First-principles data

Q: What does DFT-HSE06 give for B on Si's site next to O on C's site in 4H-SiC (P63mc) (4H polytype, charge 0, spin 1/2, on the hexagonal site of C and the quasi-cubic site of Si, about Cs symmetry, nucleus: C with 4 Si at 1.88 to 1.90 Å, 4.4 Å from the atom with the most spin, mean of 2 alike)?
A: The smallest-magnitude principal value of the ¹³C hyperfine tensor is 24.1 MHz, the middle principal component of the carbon-13 HFC tensor (ordered by magnitude) is 24.1 MHz, the largest-magnitude principal value of the ¹³C hyperfine tensor is 26.7 MHz and the core polarisation term of the ¹³C isotropic HFCC is -0.25 MHz.